With HSE06 hybrid DFT, we obtain for PbS [P63/mmc] a computed least direct gap of 0.30 eV and a density of 7.38 g/cm³. As measured, PbS (cubic, Fm-3m) has a density of 7500 kg/m³ (299 K). As measured, PbS (rocksalt, Fm-3m) has a smallest direct gap of 0.41 eV (300 K).
With HSE06 hybrid DFT, we obtain for ZrOSCl6 [P-1, #2] a computed least direct gap of 4.56 eV.
Calculations on sodium copper telluride (NaCuTe) [P4/nmm, #129] with HSE06 hybrid DFT yield a computed least direct gap of 1.64 eV, a density of 5.16 g/cm³ and an energy above competing phases of 8 meV/atom.
Calculations on Th2N2Te [I4/mmm, #139] with HSE06 hybrid DFT yield a computed least direct gap of 2.40 eV, a density of 9.38 g/cm³ and an energy above competing phases of -368 meV/atom. When it is measured, the density is 9.44 g/cm³ (U2N2Sb type, X-ray density, X-ray diffraction).
With HSE06 hybrid DFT, we obtain for HgCrO4 [Pmn21] a computed least direct gap of 3.46 eV.
With HSE06 hybrid DFT, we obtain for Tl2SiF6 [Fm-3m, #225] a computed least direct gap of 6.05 eV.
Calculations on CaMgGe [Pnma] with HSE06 hybrid DFT yield a computed least direct gap of 0.39 eV.
With HSE06 hybrid DFT, we obtain for CrSeI [P42/mmc, #131] a computed least direct gap of 0.59 eV.
Calculations on YBi2O3Cl3 [C2/m] with HSE06 hybrid DFT yield a computed least direct gap of 5.02 eV.
With HSE06 hybrid DFT, we obtain for RbSCN [Ima2, #46] a computed least direct gap of 5.41 eV.
Calculations on potassium selenide (K2Se3) [Cmc21, #36] with HSE06 hybrid DFT yield a computed least direct gap of 1.63 eV.
With r²SCAN+rVV10, we obtain for AgBr5Cl4 [I4/m, #87] a computed least direct gap of 1.41 eV.